Computed values

| Formula | Symmetry | System | Method | Remark | Isotropic ⁹¹Zr HFCC [MHz] |
|---|---|---|---|---|---|
| monoclinic ZrO2 | P21/c | Al on Zr's site next to F on O's site, charge +1, spin 1/2, on the O site with 3 Zr at a mean 2.09 Å, about C1 symmetry, nucleus: Zr with 7 O at 2.03 to 2.32 Å, 2.13 Å from the atom with the most spin | PBEsol on HSE06 geometries | a lower, rearranged state exists; the isotropic part is numerically unsure by about 3 MHz; the isotropic part lacks core polarization | 10.2 |